DFT results

Within r²SCAN+rVV10, P63/mmc Ti3AlC2(0001) on Fm-3m Li3Sb(110), fit 2 (remark: this method failed a lab check: work of separation) is found to have a separation work of 2.24 J/m^2.
the cubic GaP(100)/cubic ZnS(100) interface, lattice match 2 was studied in r²SCAN+rVV10, where its separation work equals 3.03 J/m^2, its minimum atom–atom distance between film and substrate equals 2.30 Å and its interface dipole barrier equals -0.661 eV.
Within r²SCAN+rVV10 with HSE06 band edges, monoclinic MoO2(010) on top of cubic K2Te(111) (remark: this method failed a lab check: a barrier's change between two metals on one substrate) is found to have an n-type Schottky barrier height of 1.80 eV and a p-type Schottky barrier height of 0.980 eV.
cubic FeCo(110) on top of cubic SrTiO3(110) was studied in r²SCAN+rVV10 with HSE06 band edges (remark: this method failed a lab check: a barrier's change between two metals on one substrate), where its n-type Schottky barrier height equals 0.133 eV and its p-type Schottky barrier height equals 3.20 eV.
Sc2Ti2V3W5B8C4 in Amm2 was studied in GGA-PBEsol, where its modulus of elasticity in shear equals 187 GPa and its Young's modulus E equals 461 GPa.
Within r²SCAN+rVV10, P42/mnm IrO2(101) on P-3m1 Ti2O(01-11) is found to have a separation work of 5.02 J/m^2, a minimum atom–atom distance between film and substrate of 1.82 Å and a CPD of 1.81 eV.
Within r²SCAN+rVV10 with HSE06 band edges, Fm-3m GeTe(100) on R-3m CuAlO2(01-12) is found to have a VBO (GeTe − CuAlO2) of 1.47 eV and a CBO (GeTe − CuAlO2) of -1.74 eV.
P-3c1 Mg4Nb2O9(0001) on P6322 BaAl2O4(0001) was studied in r²SCAN+rVV10 with HSE06 band edges, where its VBO (Mg4Nb2O9 − BaAl2O4) equals -0.185 eV and its CBO (Mg4Nb2O9 − BaAl2O4) equals -0.574 eV.
a film of cubic KMgF3(110) on cubic Ge(110), lattice match 2 was studied in r²SCAN+rVV10 with HSE06 band edges, where its VBO (KMgF3 − Ge) equals -7.03 eV and its CBO (KMgF3 − Ge) equals 2.09 eV.
Within r²SCAN+rVV10 with HSE06 band edges, Fd-3m Si(110) on P21/c La2Si2O7(011) is found to have a VBO (Si − La2Si2O7) of 2.52 eV and a CBO (Si − La2Si2O7) of -3.31 eV.
Within r2SCAN meta-GGA, Zn4Sb2O9 in P-3c1, trigonal is found to have a bulk modulus of 175 GPa.
Fm-3m Cu(110) on P63/mmc LiO(11-20) was studied in r²SCAN+rVV10 with HSE06 band edges (remark: this method failed a lab check: a barrier's change between two metals on one substrate), where its n-type Schottky barrier height equals 1.40 eV and its p-type Schottky barrier height equals 2.96 eV.